{"formula": "2×2-reconstructed AlN(0001) surface with N adatoms and H coverage", "case": "neutral Sc atom on Al's site, 1.00 nm² surface cell", "xc": "r2SCAN+rVV10", "mean length of the Sc atom's bonds to the host (in the top atomic layer (a covered site)) [Å]": 2.02, "mean length of the Sc atom's bonds to the host (in the top atomic layer (a site that bears an adatom)) [Å]": 2.12, "bond length averaged over all bonds from a third-atomic-layer Sc atom to the host lattice [Å]": 2.13, "mean length of the Sc atom's bonds to the host (in the fifth atomic layer) [Å]": 2.05}